Computed values

At the DFT-r2SCAN level, Co-doped Rh Σ5 (210)[001] symmetric tilt grain boundary (fcc) (solute replacing Rh at 1.2 Å from the GB plane, coverage of 1 atom per 0.81 nm²) (remark: this method missed its lab check) shows a solute binding energy relative to a substitutional site in bulk Rh, negative if bound of -0.26 eV.